Relaxed structures from a DFT study of the aqueous cleavage of the Ta-O bond of TaO(OH)2-OTaO(OH)2 (a cluster model of Ta2O5) by HF; no further explicit waters

They can include metastable forms and fragments. Learned potentials proposed many of the starting structures.

The reactants' complex (1 F, 5 H, 7 O and 2 Ta atoms, singlet), relaxed in B3LYP-D4 in a continuum of water:
15
pbc="F F F"
O 0.937 0.514 -2.45
Ta 1.308 -0.905 -1.484
O 3.191 -0.942 -1.105
O 0.828 -2.482 -2.47
O 0.286 -0.8 0.155
Ta -0.932 -0.031 1.412
O -1.2 1.666 0.967
O -0.19 -0.142 3.172
O -2.588 -0.988 1.377
F -1.256 3.882 -0.042
H 3.824 -0.255 -1.368
H 0.391 -2.477 -3.337
H 0.071 0.613 3.724
H -3.44 -0.629 1.08
H -1.232 2.976 0.369

The products' complex (1 F, 5 H, 7 O and 2 Ta atoms, singlet), relaxed in B3LYP-D4 in a continuum of water:
15
pbc="F F F"
O 0.268 -1.907 -0.383
Ta -1.583 -1.486 -0.238
O -2.375 -2.59 1.127
O -2.449 -1.836 -1.922
O -1.737 0.225 0.187
Ta 1.955 1.654 0.586
O 2.884 2.817 -0.615
O 0.117 2.075 0.528
O 2.137 -0.015 0.052
F 2.626 1.779 2.38
H -2.787 -2.242 1.934
H -2.889 -1.158 -2.458
H -0.61 1.397 0.394
H 0.986 -1.235 -0.231
H 3.457 2.521 -1.34

An intermediate (1 F, 5 H, 7 O and 2 Ta atoms, singlet), relaxed in B3LYP-D4 in a continuum of water:
15
pbc="F F F"
O -1.656 0.279 1.713
Ta -0.029 0.938 1.539
O -0.099 2.855 1.426
O 1.067 0.392 3.02
O 0.579 0.155 -0.112
Ta 0.037 -0.977 -1.59
O -1.656 -1.31 -0.736
O 1.495 -2.209 -1.335
O 0.22 0.449 -2.875
F -0.596 -2.107 -3.047
H -0.906 3.392 1.366
H 0.806 -0.223 3.723
H 2.13 -2.11 -0.608
H 0.471 1.346 -2.604
H -1.861 -0.869 0.118
